DFT results

compound; case; theory; remark; result
AlN(0001) with 3/4 ML NH2 and 1/4 ML NH3 on the top-layer Al atoms; "reaction N-H* + Hf(MeCp)2Me(OMe) → N-Hf(MeCp)2Me* + MeOH (with that N pulled off the surface, so that the unit has no bond to the surface; Hf(MeCp)2Me(OMe) = methoxo(methyl)bis(methylcyclopentadienyl)hafnium), 1.00 nm² cell"; rev-vdW-DF2//r2SCAN+rVV10; "r2SCAN+rVV10 missed its lab check on barriers; a higher saddle may lie on the way; the polar slab has an unscreened field"; "surface reaction barrier starting from the adsorbed state 2.34 eV; E_TS − E(separated reactants) 1.61 eV"
4H-polytype SiC, (000-1) surface with bilayer steps, remaining dangling bonds terminated by H; "reaction CH3Cl(g) → CH3* + Cl* (dissociative adsorption; CH3 goes to the C atom and Cl to the Si atom) at an atom of a step's edge and a top atom bonded to it (bare Si and bare C), 2.62 nm² cell"; HSE06-D3(BJ)//r2SCAN+rVV10; r2SCAN+rVV10 missed its lab check on barriers; "barrier height referenced to the adsorbed state 1.07 eV; saddle-point energy relative to the separated reactants 0.40 eV; activation energy of the reverse reaction 4.60 eV; overall reaction barrier, maximum energy rise from any state to a subsequent state 1.07 eV"